We ran GGA-PBE on CoAgAl2 (P4/mmm) (-3.6% biaxial strain in the (001) plane, other dimensions held) and found that its density of electronic states g(E) within roughly 0.2 eV on either side of the Fermi level is 0.355 states/eV per atom, its spin polarisation near the Fermi level is 20.56 % and its maximum local spin moment is 0.429 μB.
We ran PBE+D3(BJ) on VAlO2Se2 (P-6m2) (in the GaVO2Se2 lattice) (remark: doubtful) and found that its density of electronic states g(E) within roughly 0.2 eV on either side of the Fermi level is 0.495 states/eV per atom.
We ran GGA-PBEsol on Cr3Ge (Pm-3n) and found that its density of electronic states g(E) within roughly 0.2 eV on either side of the Fermi level is 0.786 states/eV per atom.
When ReNb (Pm-3m) (at 4 GPa) is calculated with GGA-PBE, the density of electronic states g(E) within roughly 0.2 eV on either side of the Fermi level is 0.284 states/eV per atom, the average Fermi velocity is 8.038 10⁵ m/s, the G_Hill is 135.8 GPa, the Young's modulus E in the Hill approximation is 351.8 GPa, the C11 is 504.9 GPa and the C12 is 177.2 GPa.